First-principles data

Task: estimate the WC result for CrSi2-type tantalum digermanide.
Answer: calculated band gap 0.0 eV
Measurements on it find a band gap of 0 eV (C40, a metal, no gap).